Computed values

At the r2SCAN level, Na2Be2AsP (Imma, No. 74) shows a ρ of 2.853 g/cc, an average distance from each atom to its closest neighbor of 2.485 Å, an a-axis length of 5.403 Å, a unit cell dimension b of 5.415 Å, a cell length c of 13.52 Å and a mean nearest-neighbour (NN) distance of phosphorus for a coordination number of 4 of 2.251 Å.

According to r²SCAN+rVV10, Ta2WSnTe8 (P3m1) has a ρ of 8.311 g/cc, an average distance from each atom to its closest neighbor of 2.835 Å, an a-axis length of 3.667 Å, a cell length c of 28.92 Å and an average Te-site bond length (3 nearest neighbors) of 2.836 Å.

According to r2SCAN, BeHg3S2Te2 (R3m, No. 160) has a ρ of 7.066 g/cc, an average distance from each atom to its closest neighbor of 2.457 Å, an a-axis length of 4.243 Å, a cell length c of 42.05 Å and an average Hg-site bond length (4 nearest neighbors) of 2.675 Å.

According to r2SCAN, Mo5W (Cmmm) has a ρ of 11.71 g/cc, an average distance from each atom to its closest neighbor of 2.730 Å, an a-axis length of 4.461 Å, a unit cell dimension b of 13.38 Å, a cell length c of 3.153 Å and a mean nearest-neighbour (NN) distance of molybdenum for a coordination number of 8 of 2.731 Å.

According to r2SCAN, LiYAuIn (F-43m, No. 216) has a ρ of 8.526 g/cc, an average distance from each atom to its closest neighbor of 2.954 Å, an a-axis length of 6.822 Å and an average In-site bond length (8 nearest neighbors) of 2.954 Å.

At the r2SCAN level, La5YAu4Zn2 (I4mm) shows a ρ of 9.036 g/cc, an average distance from each atom to its closest neighbor of 3.183 Å, an a-axis length of 5.291 Å, a cell length c of 22.34 Å, a mean nearest-neighbour (NN) distance of yttrium for a coordination number of 8 of 3.157 Å and a mean nearest-neighbour (NN) distance of lanthanum for a coordination number of 8 of 3.253 Å.

At the PBEsol level, ordered Hg0.4Cd0.6 (C2/m, No. 12) shows a ρ of 11.21 g/cc, an average distance from each atom to its closest neighbor of 2.859 Å, an a-axis length of 9.318 Å, a unit cell dimension b of 4.073 Å, a cell length c of 6.910 Å and a β (conventional cell) of 123.4 °.

At the r2SCAN level, BaMg2CdGa (I4mm) shows a ρ of 4.434 g/cc, an average distance from each atom to its closest neighbor of 2.947 Å, an a-axis length of 4.808 Å, a cell length c of 11.93 Å and an average Cd-site bond length (5 nearest neighbors) of 2.942 Å.

At the r²SCAN+rVV10 level, MnZnS2 (P-4m2) shows a ρ of 3.880 g/cc, an average distance from each atom to its closest neighbor of 2.400 Å, an a-axis length of 4.107 Å, a cell length c of 4.679 Å and an average S-site bond length (4 nearest neighbors) of 2.400 Å.

At the PBEsol level, hexagonal dicobalt germanide (P63/mmc, No. 194) shows a ρ of 9.506 g/cc, an average distance from each atom to its closest neighbor of 2.341 Å, an a-axis length of 3.947 Å, a cell length c of 4.932 Å and an average distance from the Co site to its first coordination shell of 2.534 Å. When Co2Ge (P63/mmc) is measured, the density is 8.91 g/cm³ (hexagonal) and a = 3.93, c = 5 Å (NiAs type, composition may deviate from nominal).

According to r2SCAN, PdNi (Pm-3m, No. 221) has a ρ of 10.60 g/cc, an average distance from each atom to its closest neighbor of 2.562 Å, an a-axis length of 2.958 Å and an average Pd-site bond length (8 nearest neighbors) of 2.562 Å.

At the r2SCAN level, Li2PbGeS4 (I-42m, No. 121) shows a ρ of 4.184 g/cc, an average distance from each atom to its closest neighbor of 2.384 Å, an a-axis length of 6.524 Å, a cell length c of 7.870 Å and an average S-site bond length (3 nearest neighbors) of 2.378 Å. Measurements on it find a density of 4.244 g/cm³ (tetragonal, 173 K, calculated from X-ray cell) and a = 6.522, c = 7.76 Å (tetragonal, 173 K).